r2SCAN+D3(BJ) gives ZrHfSeO5 (Pm) a mean electron mass of 0.55 electron masses.